Ni2In-type MnNiGe: theory against experiment

Lattice constant a
- measured: 4.066 Å (MnGeNi type, hexagonal)
- measured: 4.06 Å (NiAs type)
- calculated, DFT-PBE: 4.079 Å

Lattice constant c
- measured: 5.391 Å (MnGeNi type, hexagonal)
- calculated, DFT-PBE: 5.261 Å